Ba2Ti5O9 (P4/mmm) | r2SCAN+rVV10 | signed spin polarisation of the current (majority +, minority −) -19 % | √⟨v_F²⟩ 2.01 10⁵ m/s | smallest unscreened plasma frequency for any polarisation direction 1.05 eV | ρλ 57.7 10⁻¹⁶ Ω m² | ρλ along the best axis 48.1 10⁻¹⁶ Ω m² | ρ0λ along the worst transport axis 96.3 10⁻¹⁶ Ω m²
PbTaSe2 (lead tantalum selenide) (P-6m2) | r²SCAN | signed spin polarisation of the current (majority +, minority −) 0.00 % | smallest unscreened plasma frequency for any polarisation direction 2.33 eV | maximum plasma frequency over all directions 4.67 eV | ρλ 21.3 10⁻¹⁶ Ω m² | ρλ along the best axis 16.4 10⁻¹⁶ Ω m² | ρ0λ along the worst transport axis 52.2 10⁻¹⁶ Ω m²